DFT results

Formula	Space group	Case	Theory	Volume [Å³ per atom]
PtNiSi₂	Pmc2₁, no. 26	+2% biaxial strain in the (010) plane	DFT-LDA	13.4
AlBP₂	R3m, no. 160	-	r2SCAN meta-GGA	16.0